Crystal & Space group & System & Method & Result \\
\hline
CsCu$_{2}$P & I4$_{1}$/amd, No. 141 & - & r2SCAN+rVV10 & net magnetic moment 0.00 μB/atom \\
Ca$_{4}$AsCl$_{5}$ & C2/m, No. 12 & - & DFT-r2SCAN & density 2.43 g/cm³; energy above competing phases 16 meV/atom; cohesive energy 4.20 eV/atom \\
Nb$_{3}$Mo$_{2}$ & I4/mmm, No. 139 & - & DFT-r2SCAN & shear modulus 63 GPa; Young's modulus 172 GPa \\
Sc$_{5}$Ir$_{19}$P$_{12}$ & P$\bar{6}$2m, No. 189 & - & DFT-r2SCAN & density 13.31 g/cm³; energy above competing phases 40 meV/atom; cohesive energy 6.27 eV/atom; states at Fermi level 0.38 per eV per atom \\
YScS$_{2}$ & R$\bar{3}$m, No. 166 & - & DFT-r2SCAN & volume 19.4 Å³/atom \\
ThCu$_{2}$Sn & P6$_{3}$/mmc, No. 194 & (11$\bar{2}$0) slab & DFT-r2SCAN & work function 3.90 eV \\
PbSb2O6-type SrSb$_{2}$O$_{6}$ & P$\bar{3}$1m, No. 162 & (11$\bar{2}$2) slab & DFT-r2SCAN & surface energy 1.08 J/m2 \\
NiGaSn & F$\bar{4}$3m, No. 216 & - & PBEsol+DMFT at 600 K with a fixed double counting, paramagnetic & paramagnet's gap by DMFT 0.0 eV; mass enhancement by DMFT 1.09; electronic heat capacity coefficient γ by DMFT, per formula unit 2.5 mJ/(mol K²); largest instantaneous local moment along one axis by DMFT 0.96 μB; paramagnet's largest lasting local moment along one axis by DMFT 0.03 μB \\